Compound  System  Theory  Remark  Interfacial Hf–Si contact density (Hf in the film, Si in the electrode) [per nm²]  Length of the shortest contact between hafnium in the film and silicon in the electrode [angstrom]  Average contact length d_avg from hafnium in the film to silicon in the electrode [angstrom]
polar o-phase (Pca21) Hf₀.₅Zr₀.₅O₂ (001) layer between two grounded Si-terminated CoSi₂ (001) contacts  8 cation planes thick, ordered alloy, fluorite-type CoSi2 strained to fit the film, abrupt single-domain model, polarization counted from cubic fluorite, with 1/2 O added and 1/2 H added for each outermost cation at its top interface, polarized away from the top interface, at the interface that the polarization points away from  r²SCAN+rVV10  not checked against measurements; the electrode is strained by up to 5.1%; an electrode reconstructed  3.8  3.39  3.39